the reaction AlH2(iPr-amd)* → AlH2* + iPr-amd* on Al-terminated Ni2Al3(10-11) (iPr-amd: N,N'-diisopropylacetamidinate) was studied in r²SCAN+rVV10//rev-vdW-DF2 (remark: the same calculation in rev-vdW-DF2 missed its lab check), where its forward barrier Ea,fwd, referenced to the adsorbed reactant equals 1.03 eV and its transition-state energy relative to the gas-phase reactant equals -1.28 eV. Within PBEsol, the band of the antisymmetric N-C stretch of CH3 bonded to N (mixed with the rock of CH3 bonded to N; one mode per cell) at the reacting site after the step SiMe3(NMe2) → SiMe3* + NMe2* on pristine Ag(111) (1.2 nm² per periodic cell) (remark: not checked against measurements; the product may have lower forms) is found to have an integrated IR absorption intensity per cell, polarised along the surface normal of 0.0 km/mol. The recoil ejection of HfF from the surface of reconstructed clean m-HfO2(001) surface, subsequently with O exchanged for 2 F (2.8 per nm²) (collective outward-normal kick to HfF including bridging ligands, 4 Hf-O, 1 Hf-F and 1 F-Hf surface bonds, Hf 1.21 Å below the highest atom, 1.06 nm² cell, 0 K) was studied in PBEsol on r²SCAN geometries (remark: not checked against measurements), where its unrelaxed binding energy of HfF (cost of removal as a neutral unit, all atoms fixed) equals 20.16 eV. Within rev-vdW-DF2, cyclo[CH2CH2CHCHCH2CHCHCH] adsorbed on Al/Cu-terminated η2-CuAl(001) (axes b < c < a) is found to have a d_min(C–Al), adsorbate C to surface Al of 2.05 angstrom and a d_max(C-C) within the adsorbate of 1.56 angstrom. A Ga atom (bonded to 4 O; 3.72 Å from the defect) at an O vacancy holding two H (charge +2; as one H on metal and a hydroxyl; the missing O was bonded to 2 Ga and 1 Zn; nearest metals Ga at 1.9 Å, Ga at 1.9 Å, Ga at 2.9 Å, Zn at 3.0 Å and Zn at 3.3 Å) in a-Ga-Zn-O (cation ratio Ga:Zn = 1:2) was studied in r²SCAN (remark: such values missed their lab check; a learned potential made the glass), where its ⁷¹Ga quadrupolar coupling constant C_Q equals 16.2 MHz and its quadrupolar asymmetry equals 0.85. A C atom (bonded to N and 3 C) of intact adsorbed Ta(NtBu)(NMe2)3 on hydroxylated α-Al2O3(0001) (15.3 bridging OH/nm²) (adsorbed at a surface density of 0.73 × 10¹⁴ per cm²) was studied in r²SCAN+rVV10, where its bonded C–N distance equals 1.45 angstrom, its minimum C–C bond length equals 1.53 angstrom, its upper end of the C–C bond-length range equals 1.54 angstrom and its height relative to the topmost heavy atom of the surface before adsorption equals 3.5 angstrom. Within r²SCAN, an O atom (neighbours In at 2.05 Å (which has 5 O), In at 2.09 Å (6 O), In at 2.29 Å (4 O); 2.26 Å from the defect) at an O vacancy with one H 3.4 Å away (charge -1; as H on metal; the missing O was bonded to 3 In and 1 Zn; the metals nearest to the vacant site are Ga at 1.6 Å, In at 1.7 Å, In at 2.4 Å, Zn at 3.0 Å and In at 3.6 Å) in amorphous 2:1:1 indium-gallium-zinc oxide (remark: not checked against measurements; a learned potential made the glass; metals trap two of the electrons, and in HSE06 such forms are almost never as stable as charge +1; without the cell's charged background, about 0.2 eV higher per unit of positive charge; with the core hole its sign may differ) is found to have an initial-state O 1s core-level shift (CLS) from the mean O binding energy in the defect-free film of -0.61 eV and an initial-state O 1s core-level binding energy shift relative to the same atom in the defect-free structure of -0.83 eV. stepped Mo(321) carrying a layer of F atoms (F coverage of 10.8 atoms/nm²) was studied in r²SCAN+rVV10 on rescaled rev-vdW-DF2 geometries (remark: the same calculation in rev-vdW-DF2 missed its lab check on pure metals), where its mean adsorption energy per F atom, F taken from gaseous HF minus ½ H2, negative if exothermic equals -1.82 eV.